r²SCAN gives orthorhombic AgCuAu2Sn2(010) surface [Cmme, no. 67] (slab thickness = 19.9 Å) a mean density of states in a window of roughly ±0.2 eV centred on E_F of 0.368 states/eV per atom.